Relaxed structures from a DFT study of MoO2F2 adsorbed on Mo(110) precovered with 10.7 O per nm²

They can include metastable forms and reference structures, such as a clean host or a free molecule. Learned potentials proposed many of the starting structures, and made any amorphous part.

A slab (F2Mo65O14), relaxed in rev-vdW-DF2 with the first 32 atoms held:
81
Lattice="10.9074 0 0 -3.6358 10.2836 0 0 0 25" pbc="T T F"
Mo 0 0 6
Mo 2.727 0 6
Mo 5.454 0 6
Mo 8.181 0 6
Mo -0.909 2.571 6
Mo 1.818 2.571 6
Mo 4.545 2.571 6
Mo 7.272 2.571 6
Mo -1.818 5.142 6
Mo 0.909 5.142 6
Mo 3.636 5.142 6
Mo 6.363 5.142 6
Mo -2.727 7.713 6
Mo 0 7.713 6
Mo 2.727 7.713 6
Mo 5.454 7.713 6
Mo 0.909 1.285 8.226
Mo 3.636 1.285 8.226
Mo 6.363 1.285 8.226
Mo 9.089 1.285 8.226
Mo 0 3.856 8.226
Mo 2.727 3.856 8.226
Mo 5.454 3.856 8.226
Mo 8.181 3.856 8.226
Mo -0.909 6.427 8.226
Mo 1.818 6.427 8.226
Mo 4.545 6.427 8.226
Mo 7.272 6.427 8.226
Mo -1.818 8.998 8.226
Mo 0.909 8.998 8.226
Mo 3.636 8.998 8.226
Mo 6.363 8.998 8.226
Mo 4.556 2.562 10.441
Mo -1.797 5.095 10.434
Mo 0.891 5.198 10.432
Mo 5.475 7.638 10.449
Mo 2.71 0.027 10.529
Mo 5.463 0.01 10.457
Mo -0.885 2.549 10.452
Mo 7.295 2.51 10.47
Mo 1.799 2.597 10.455
Mo 3.628 5.14 10.465
Mo 6.373 5.07 10.467
Mo -2.677 7.675 10.488
Mo -0.001 7.746 10.479
Mo 2.736 7.71 10.479
Mo 4.569 10.216 10.461
Mo -3.588 10.258 10.508
Mo 2.722 3.933 12.524
Mo 7.436 6.037 12.641
Mo 6.436 8.595 12.648
Mo 9.167 0.907 12.656
Mo 6.447 1.199 12.741
Mo 3.704 1.431 12.703
Mo 8.341 3.489 12.655
Mo -0.033 4.243 12.666
Mo 3.73 8.884 12.733
Mo 0.996 9.111 12.676
Mo 0.768 1.678 12.786
Mo 5.546 3.755 12.759
Mo 4.607 6.275 12.83
Mo 1.87 6.53 12.756
Mo -0.989 6.894 12.804
Mo -1.986 9.431 12.979
O -0.841 2.582 13.68
O -1.705 5.202 13.652
O 8.038 7.717 13.724
O 7.127 10.249 13.722
O 7.763 0.213 13.929
O 4.96 0.45 13.908
O 2.184 0.848 13.914
O 6.887 2.809 13.928
O 6.097 5.393 13.918
O 5.035 7.918 13.949
O 2.232 8.117 13.91
O -0.491 8.472 13.893
O 3.914 3.153 14.045
O 1.555 4.867 14.025
Mo 3.418 5.007 14.814
F 2.637 6.227 15.981
F 4.773 4.75 16.065

A slab (F2Mo65O14), relaxed in rev-vdW-DF2 with the first 32 atoms held:
81
Lattice="10.9074 0 0 -3.6358 10.2836 0 0 0 25" pbc="T T F"
Mo 0 0 6
Mo 2.727 0 6
Mo 5.454 0 6
Mo 8.181 0 6
Mo -0.909 2.571 6
Mo 1.818 2.571 6
Mo 4.545 2.571 6
Mo 7.272 2.571 6
Mo -1.818 5.142 6
Mo 0.909 5.142 6
Mo 3.636 5.142 6
Mo 6.363 5.142 6
Mo -2.727 7.713 6
Mo 0 7.713 6
Mo 2.727 7.713 6
Mo 5.454 7.713 6
Mo 0.909 1.285 8.226
Mo 3.636 1.285 8.226
Mo 6.363 1.285 8.226
Mo 9.089 1.285 8.226
Mo 0 3.856 8.226
Mo 2.727 3.856 8.226
Mo 5.454 3.856 8.226
Mo 8.181 3.856 8.226
Mo -0.909 6.427 8.226
Mo 1.818 6.427 8.226
Mo 4.545 6.427 8.226
Mo 7.272 6.427 8.226
Mo -1.818 8.998 8.226
Mo 0.909 8.998 8.226
Mo 3.636 8.998 8.226
Mo 6.363 8.998 8.226
Mo 1.819 2.548 10.442
Mo 6.402 5.115 10.438
Mo 5.489 7.723 10.403
Mo 4.578 2.545 10.456
Mo -0.899 2.562 10.477
Mo 7.285 2.559 10.48
Mo -1.8 5.123 10.484
Mo 0.957 5.124 10.509
Mo 3.652 5.117 10.454
Mo -2.692 7.69 10.474
Mo 0.034 7.678 10.495
Mo 2.738 7.694 10.476
Mo -3.625 10.269 10.477
Mo -0.88 10.262 10.484
Mo 1.861 10.253 10.478
Mo 4.55 10.28 10.473
Mo 4.662 6.448 12.466
Mo 3.694 1.123 12.644
Mo 6.467 8.995 12.64
Mo 0.988 1.233 12.712
Mo 9.151 1.247 12.714
Mo 2.796 3.714 12.655
Mo 0.079 3.778 12.726
Mo 5.48 3.813 12.705
Mo 8.236 3.838 12.735
Mo -0.793 6.35 12.722
Mo 7.317 6.429 12.743
Mo -1.724 8.909 12.733
Mo 1.018 8.876 12.715
Mo 3.755 8.926 12.736
Mo 6.405 1.293 12.76
Mo 2.032 6.296 12.967
O 2.31 0.289 13.879
O 5.012 0.304 13.863
O 7.765 0.272 13.881
O 10.472 0.288 13.869
O 1.418 2.848 13.892
O 6.811 2.915 13.912
O 9.556 2.888 13.896
O 0.506 5.402 13.933
O 8.636 5.488 13.898
O 5.733 5.555 13.949
O -0.404 8 13.905
O 2.353 8.027 13.948
O 7.707 8.061 13.894
O 4.117 3.55 14.301
Mo 3.803 5.37 14.822
F 4.331 6.861 15.808
F 2.41 4.976 15.977

A slab (F2Mo65O14), relaxed in rev-vdW-DF2 with the first 32 atoms held:
81
Lattice="10.9074 0 0 -3.6358 10.2836 0 0 0 25" pbc="T T F"
Mo 0 0 6
Mo 2.727 0 6
Mo 5.454 0 6
Mo 8.181 0 6
Mo -0.909 2.571 6
Mo 1.818 2.571 6
Mo 4.545 2.571 6
Mo 7.272 2.571 6
Mo -1.818 5.142 6
Mo 0.909 5.142 6
Mo 3.636 5.142 6
Mo 6.363 5.142 6
Mo -2.727 7.713 6
Mo 0 7.713 6
Mo 2.727 7.713 6
Mo 5.454 7.713 6
Mo 0.909 1.285 8.226
Mo 3.636 1.285 8.226
Mo 6.363 1.285 8.226
Mo 9.089 1.285 8.226
Mo 0 3.856 8.226
Mo 2.727 3.856 8.226
Mo 5.454 3.856 8.226
Mo 8.181 3.856 8.226
Mo -0.909 6.427 8.226
Mo 1.818 6.427 8.226
Mo 4.545 6.427 8.226
Mo 7.272 6.427 8.226
Mo -1.818 8.998 8.226
Mo 0.909 8.998 8.226
Mo 3.636 8.998 8.226
Mo 6.363 8.998 8.226
Mo 3.658 5.137 10.449
Mo 6.398 5.137 10.439
Mo -0.006 7.637 10.434
Mo 5.489 7.78 10.372
Mo 0.013 0.009 10.481
Mo 8.152 0.011 10.516
Mo 1.878 2.536 10.495
Mo 4.61 2.521 10.475
Mo -0.893 2.565 10.475
Mo 7.255 2.57 10.531
Mo -1.808 5.121 10.468
Mo 0.942 5.1 10.476
Mo -2.713 7.693 10.476
Mo 2.739 7.682 10.452
Mo -0.898 10.223 10.456
Mo 1.833 10.23 10.46
Mo 4.671 6.619 12.436
Mo 3.715 0.877 12.629
Mo 2.906 3.642 12.632
Mo 0.933 8.592 12.634
Mo 1.016 1.185 12.747
Mo 9.186 1.343 12.694
Mo 0.145 3.765 12.726
Mo 8.291 3.919 12.744
Mo 5.543 4.135 12.724
Mo -0.803 6.281 12.72
Mo -1.784 8.852 12.74
Mo 6.425 9.014 12.698
Mo 7.358 6.463 12.755
Mo 3.431 9.218 12.844
Mo 2.013 6.202 12.866
Mo 6.256 1.615 13.009
O 4.456 2.55 13.651
O 1.726 10.177 13.72
O 2.307 0.177 13.915
O 10.452 0.355 13.889
O 7.721 0.616 13.874
O 1.521 2.815 13.87
O 9.606 2.958 13.91
O 0.56 5.376 13.948
O -0.449 7.904 13.921
O 4.767 8.167 13.916
O 6.863 3.241 14.001
O 8.65 5.528 13.959
O 7.685 8.075 13.951
O 5.636 5.774 14.056
Mo 3.797 6.486 14.81
F 3.627 4.929 15.801
F 2.925 7.712 15.901

A slab (F2Mo65O14), relaxed in rev-vdW-DF2 with the first 32 atoms held:
81
Lattice="10.9074 0 0 -3.6358 10.2836 0 0 0 25" pbc="T T F"
Mo 0 0 6
Mo 2.727 0 6
Mo 5.454 0 6
Mo 8.181 0 6
Mo -0.909 2.571 6
Mo 1.818 2.571 6
Mo 4.545 2.571 6
Mo 7.272 2.571 6
Mo -1.818 5.142 6
Mo 0.909 5.142 6
Mo 3.636 5.142 6
Mo 6.363 5.142 6
Mo -2.727 7.713 6
Mo 0 7.713 6
Mo 2.727 7.713 6
Mo 5.454 7.713 6
Mo 0.909 1.285 8.226
Mo 3.636 1.285 8.226
Mo 6.363 1.285 8.226
Mo 9.089 1.285 8.226
Mo 0 3.856 8.226
Mo 2.727 3.856 8.226
Mo 5.454 3.856 8.226
Mo 8.181 3.856 8.226
Mo -0.909 6.427 8.226
Mo 1.818 6.427 8.226
Mo 4.545 6.427 8.226
Mo 7.272 6.427 8.226
Mo -1.818 8.998 8.226
Mo 0.909 8.998 8.226
Mo 3.636 8.998 8.226
Mo 6.363 8.998 8.226
Mo -1.799 5.127 10.443
Mo 6.383 5.132 10.436
Mo 5.481 7.717 10.431
Mo -0.903 2.564 10.473
Mo 1.834 2.554 10.451
Mo 4.549 2.563 10.478
Mo 7.283 2.559 10.464
Mo 0.943 5.125 10.462
Mo 3.652 5.131 10.466
Mo -2.688 7.69 10.487
Mo 0.051 7.678 10.485
Mo 2.767 7.68 10.507
Mo -3.607 10.271 10.463
Mo -0.879 10.267 10.491
Mo 1.841 10.269 10.48
Mo 4.562 10.281 10.473
Mo -0.011 3.735 12.62
Mo 0.972 1.176 12.704
Mo 3.711 1.226 12.741
Mo 6.424 1.222 12.728
Mo 9.149 1.211 12.717
Mo 2.686 3.8 12.706
Mo 5.434 3.783 12.662
Mo 8.149 3.836 12.734
Mo -0.729 6.315 12.712
Mo 4.784 6.41 12.687
Mo 7.399 6.408 12.655
Mo -1.668 8.928 12.739
Mo 1.044 8.941 12.738
Mo 3.77 8.962 12.717
Mo 6.487 8.966 12.694
Mo 1.942 6.359 12.807
O 1.275 2.832 13.844
O 2.297 0.277 13.906
O 5.017 0.292 13.918
O 7.748 0.314 13.912
O 10.477 0.296 13.905
O 6.77 2.896 13.873
O 9.517 2.891 13.853
O 8.705 5.474 13.853
O -0.339 7.93 13.895
O 2.375 7.986 13.907
O 5.101 8.035 13.88
O 7.81 7.998 13.859
O 4.04 3.009 14.038
O 2.403 5.132 14.389
Mo 4.23 4.961 14.861
F 4.216 6.496 15.909
F 5.507 4.227 15.989

A slab (F2Mo65O14), relaxed in rev-vdW-DF2 with the first 32 atoms held:
81
Lattice="10.9074 0 0 -3.6358 10.2836 0 0 0 25" pbc="T T F"
Mo 0 0 6
Mo 2.727 0 6
Mo 5.454 0 6
Mo 8.181 0 6
Mo -0.909 2.571 6
Mo 1.818 2.571 6
Mo 4.545 2.571 6
Mo 7.272 2.571 6
Mo -1.818 5.142 6
Mo 0.909 5.142 6
Mo 3.636 5.142 6
Mo 6.363 5.142 6
Mo -2.727 7.713 6
Mo 0 7.713 6
Mo 2.727 7.713 6
Mo 5.454 7.713 6
Mo 0.909 1.285 8.226
Mo 3.636 1.285 8.226
Mo 6.363 1.285 8.226
Mo 9.089 1.285 8.226
Mo 0 3.856 8.226
Mo 2.727 3.856 8.226
Mo 5.454 3.856 8.226
Mo 8.181 3.856 8.226
Mo -0.909 6.427 8.226
Mo 1.818 6.427 8.226
Mo 4.545 6.427 8.226
Mo 7.272 6.427 8.226
Mo -1.818 8.998 8.226
Mo 0.909 8.998 8.226
Mo 3.636 8.998 8.226
Mo 6.363 8.998 8.226
Mo 4.548 2.547 10.442
Mo 1.77 2.555 10.417
Mo 0.926 5.153 10.42
Mo 2.748 0.004 10.468
Mo 5.473 0.004 10.466
Mo 7.26 2.582 10.534
Mo 9.968 2.584 10.465
Mo -1.762 5.119 10.484
Mo 3.648 5.122 10.48
Mo 6.409 5.108 10.499
Mo -2.652 7.715 10.454
Mo 0.071 7.732 10.455
Mo 2.795 7.708 10.463
Mo 5.519 7.681 10.486
Mo -3.62 10.273 10.481
Mo 4.549 10.273 10.46
Mo 2.539 3.79 12.488
Mo 0.86 1.186 12.638
Mo 7.681 6.474 12.634
Mo 6.335 1.165 12.739
Mo 9.056 1.152 12.668
Mo 3.575 1.278 12.746
Mo 5.243 3.665 12.731
Mo -0.517 6.499 12.674
Mo 3.798 8.921 12.729
Mo 6.485 8.895 12.732
Mo -1.653 8.973 12.737
Mo 1.059 8.988 12.71
Mo -0.256 3.789 12.776
Mo 4.79 6.328 12.758
Mo 2.157 6.483 12.757
Mo 7.854 3.835 13.002
O 6.416 5.229 13.657
O -1.786 5.289 13.725
O 1.244 4.85 13.799
O 4.893 0.333 13.928
O 7.682 0.266 13.922
O 10.423 0.299 13.86
O 2.166 0.352 13.9
O 9.314 2.774 13.86
O 5.125 7.946 13.928
O 7.872 8.033 13.913
O -0.331 8.053 13.926
O 2.377 8.068 13.941
O 6.519 2.733 14.003
O 3.679 3.137 14.132
Mo 3.275 4.977 14.736
F 4.819 5.023 15.792
F 2.357 5.969 16.008

A slab (F2Mo65O14), relaxed in rev-vdW-DF2 with the first 32 atoms held:
81
Lattice="10.9074 0 0 -3.6358 10.2836 0 0 0 25" pbc="T T F"
Mo 0 0 6
Mo 2.727 0 6
Mo 5.454 0 6
Mo 8.181 0 6
Mo -0.909 2.571 6
Mo 1.818 2.571 6
Mo 4.545 2.571 6
Mo 7.272 2.571 6
Mo -1.818 5.142 6
Mo 0.909 5.142 6
Mo 3.636 5.142 6
Mo 6.363 5.142 6
Mo -2.727 7.713 6
Mo 0 7.713 6
Mo 2.727 7.713 6
Mo 5.454 7.713 6
Mo 0.909 1.285 8.226
Mo 3.636 1.285 8.226
Mo 6.363 1.285 8.226
Mo 9.089 1.285 8.226
Mo 0 3.856 8.226
Mo 2.727 3.856 8.226
Mo 5.454 3.856 8.226
Mo 8.181 3.856 8.226
Mo -0.909 6.427 8.226
Mo 1.818 6.427 8.226
Mo 4.545 6.427 8.226
Mo 7.272 6.427 8.226
Mo -1.818 8.998 8.226
Mo 0.909 8.998 8.226
Mo 3.636 8.998 8.226
Mo 6.363 8.998 8.226
Mo 2.721 0.008 10.435
Mo 1.842 10.275 10.44
Mo -0.871 2.546 10.474
Mo 1.836 2.526 10.46
Mo 4.53 2.573 10.484
Mo 7.267 2.565 10.465
Mo -1.778 5.126 10.493
Mo 0.963 5.123 10.452
Mo 3.654 5.117 10.486
Mo 6.371 5.139 10.47
Mo -2.709 7.702 10.485
Mo 0.016 7.712 10.476
Mo 2.749 7.696 10.486
Mo 5.455 7.71 10.473
Mo 4.571 10.261 10.456
Mo 7.264 10.28 10.469
Mo 6.389 1.247 12.561
Mo 0.141 3.812 12.626
Mo 8.269 3.846 12.646
Mo -1.814 8.952 12.639
Mo 3.695 1.247 12.651
Mo 9.087 1.252 12.724
Mo -0.748 6.308 12.743
Mo 1.895 6.4 12.669
Mo 4.676 6.433 12.709
Mo 7.364 6.399 12.725
Mo 6.363 8.908 12.713
Mo 0.865 8.973 12.655
Mo 0.956 1.076 12.792
Mo 2.756 3.914 12.766
Mo 5.647 3.863 12.81
Mo 3.607 9.003 12.764
O 2.266 2.231 13.798
O 5.086 2.235 13.814
O 9.673 2.941 13.799
O -0.493 7.992 13.836
O 10.435 0.293 13.899
O 7.621 0.41 13.888
O 8.71 5.421 13.87
O 3.209 5.463 13.88
O 5.974 5.457 13.926
O 2.162 8.04 13.855
O 7.754 8.046 13.87
O 4.933 8.064 13.979
F 3.597 7.028 16.267
F 5.374 9.699 16.273
O 6.525 7.007 16.363
Mo 5.157 7.917 16.758
O 5.113 7.941 18.444

A slab (Mo64O12), relaxed in rev-vdW-DF2 with the first 32 atoms held:
76
Lattice="10.9074 0 0 -3.6358 10.2836 0 0 0 25" pbc="T T F"
Mo 0 0 6
Mo 2.727 0 6
Mo 5.454 0 6
Mo 8.181 0 6
Mo -0.909 2.571 6
Mo 1.818 2.571 6
Mo 4.545 2.571 6
Mo 7.272 2.571 6
Mo -1.818 5.142 6
Mo 0.909 5.142 6
Mo 3.636 5.142 6
Mo 6.363 5.142 6
Mo -2.727 7.713 6
Mo 0 7.713 6
Mo 2.727 7.713 6
Mo 5.454 7.713 6
Mo 0.909 1.285 8.226
Mo 3.636 1.285 8.226
Mo 6.363 1.285 8.226
Mo 9.089 1.285 8.226
Mo 0 3.856 8.226
Mo 2.727 3.856 8.226
Mo 5.454 3.856 8.226
Mo 8.181 3.856 8.226
Mo -0.909 6.427 8.226
Mo 1.818 6.427 8.226
Mo 4.545 6.427 8.226
Mo 7.272 6.427 8.226
Mo -1.818 8.998 8.226
Mo 0.909 8.998 8.226
Mo 3.636 8.998 8.226
Mo 6.363 8.998 8.226
Mo 4.574 2.56 10.449
Mo 3.64 5.148 10.447
Mo 6.393 5.106 10.428
Mo 5.456 7.704 10.448
Mo 8.181 0.002 10.471
Mo -0.905 2.57 10.477
Mo 1.839 2.564 10.464
Mo 7.299 2.554 10.458
Mo -1.803 5.121 10.479
Mo 0.929 5.135 10.484
Mo -2.713 7.691 10.481
Mo 0.039 7.674 10.488
Mo 2.756 7.7 10.471
Mo -3.619 10.278 10.481
Mo -0.874 10.262 10.495
Mo 1.868 10.257 10.473
Mo 3.691 1.161 12.649
Mo 2.784 3.695 12.629
Mo 5.439 3.851 12.573
Mo 4.646 6.358 12.555
Mo 6.442 9.034 12.64
Mo 0.97 1.22 12.74
Mo 6.381 1.278 12.724
Mo 9.16 1.309 12.719
Mo 0.048 3.756 12.72
Mo -0.811 6.351 12.719
Mo 7.309 6.487 12.67
Mo 1.022 8.848 12.705
Mo -1.683 8.931 12.734
Mo 8.174 3.9 12.75
Mo 1.915 6.28 12.803
Mo 3.828 8.998 12.793
O 5.01 0.226 13.843
O 3.323 7.319 13.819
O 2.326 0.306 13.896
O 7.736 0.321 13.903
O 10.451 0.321 13.896
O 1.448 2.867 13.889
O 9.507 2.948 13.922
O 6.674 2.978 13.853
O 0.544 5.406 13.908
O 8.586 5.552 13.886
O -0.361 7.988 13.91
O 7.719 8.101 13.858
